Formula & Symmetry & Method & Formation energy from the elements [eV/atom] \\
\hline
ZnPdRhMg & F-43m & WC & -0.6 \\